First-principles data

Q: What does r2SCAN give for LaYSbC2 (I4mm, #107) (at the lattice parameters of LaYSbO2)?
A: The density of states within about 0.2 eV of the Fermi level is 0.895 states/eV per atom, the Drude plasma energy (mean over directions) is 3.989 eV, the Drude plasma energy (in the basal plane) is 4.299 eV, the Drude plasma energy (along c) is 3.280 eV, the resistivity times mean free path, ρλ (mean over directions) is 11.45 10⁻¹⁶ Ω m² and the resistivity times mean free path, ρλ (in the basal plane) is 10.15 10⁻¹⁶ Ω m².

Q: What does HSE06 give for VIr (Pmma, #51) (at the lattice parameters of CrIr)?
A: The density of states within about 0.2 eV of the Fermi level is 0.845 states/eV per atom and the mean Fermi velocity is 3.979 10⁵ m/s.